DFT results

r²SCAN+rVV10 run on polar Pca2_1 Hf0.5Zr0.5O2(001) slab between the O faces of two RuO2(100) electrodes shorted together, 8 cation planes thick, ordered alloy, rutile RuO2 strained to fit the film, abrupt single-domain model, polarization counted from cubic fluorite, with 1/2 O removed and 1/2 F added for each outermost cation at its top interface, polarized toward the top interface, at the interface that the polarization points away from (remark: not checked against measurements; an electrode reconstructed; the film reconstructed here) finished: areal density of Zr(film)–O(electrode) contacts = 5.0 per nm², min. contact length (film Zr to electrode O) = 2.14 angstrom, average contact length d_avg from zirconium in the film to oxygen in the electrode = 2.32 angstrom, areal density of Zr(film)–Ru(electrode) contacts = 7.6 per nm², min. contact length (film Zr to electrode Ru) = 2.93 angstrom, average contact length d_avg from zirconium in the film to ruthenium in the electrode = 3.36 angstrom
DFT (r2SCAN) run on In-Zn-O in the amorphous phase (In:Zn at. ratio 2:1), In atom (bonded to 5 O at 2.05 to 2.25 Å), pristine, quenched model 7 (remark: such values missed their lab check, which had only other elements; a learned potential made the glass) finished: C_Q(¹¹⁵In) = -198 MHz, quadrupolar asymmetry parameter η_Q = 0.49
LAK on r²SCAN geometries run on non-crystalline In–Ga–Zn oxide with [In]:[Ga]:[Zn] = 2:1:1, O atom (bonded to 1 In and 2 Ga; 2.61 Å from the defect) at an O vacancy (charge 0; the missing O was bonded to 1 In and 2 Ga; nearest metals In at 1.6 Å, Ga at 1.7 Å, Ga at 2.2 Å, Zn at 3.4 Å and Zn at 3.5 Å) (remark: such values missed their lab check; a learned potential made the glass) finished: C_Q(¹⁷O) = 4.68 MHz
r²SCAN+rVV10 run on clean α-quartz SiO2(0001) with siloxane-bridge termination, etch step (*O)2SiF2 + HF(g) + NH3(g) → (*O)SiF3 + *OH + NH3(g) (HF breaking the Si-O back bond, with NH3 as the proton's relay; once the site has reacted with 2 HF), simulation box with 1.44 nm² in-plane area finished: interatomic distance between the newly bonded Si and F atoms in the product = 1.56 angstrom, interatomic distance between the newly bonded O and H atoms in the product = 0.97 angstrom